{"formula": "amorphous InGaZnO4 of low density (5.24 g/cm³)", "case": "O atom (bonded to 3 In; 3.49 Å from the defect) at an O vacancy holding two H (charge 0; as two H on metals; the missing O was bonded to 2 In and 1 Ga; nearest metals Ga at 1.8 Å, In at 2.3 Å, In at 2.4 Å, Ga at 3.2 Å and Ga at 3.4 Å)", "xc": "LAK on r2SCAN geometries", "remark": "such values missed their lab check; a learned potential made the glass", "¹⁷O quadrupole coupling constant (C_Q) [MHz]": 5.18}